Calculated properties

Crystal  Case  Method  Remark  ¹⁷O NMR quadrupolar coupling parameter C_Q [MHz]
a-InGaZnO₄  O atom (bonded to 1 In, 1 Ga and 1 Zn; to 1 In, 1 Ga and 2 Zn without the defect; 2.60 Å from the defect) at an O vacancy holding one H (charge +1; as H on metal; the missing O was bonded to 1 In, 1 Ga and 1 Zn; nearest metals Zn at 1.9 Å, Ga at 2.0 Å, In at 2.2 Å, Ga at 2.6 Å and Ga at 2.9 Å)  LAK on r2SCAN geometries  such values missed their lab check; a learned potential made the glass  3.79